Task: estimate the rev-vdW-DF2//r²SCAN+rVV10 result for HBr adsorbed on AlN(10-10), with one F on each top Al and one H on each top N (coverage 1.08 per nm², intact) (remark: not checked against measurements).
Answer: adsorption energy (negative if bound) -0.36 eV

Task: estimate the rev-vdW-DF2 result for Ru(acac)3 adsorbed on Ru(10-15) precovered with 1.2 acac per nm² (1.69 nm² cell, acac: acetylacetonate) (remark: this method missed its lab check on clean surfaces).
Answer: adsorption energy E_ads (negative = bound) -4.58 eV and change in adsorbate binding energy from the clean surface (positive = weakened, negative = strengthened) 1.02 eV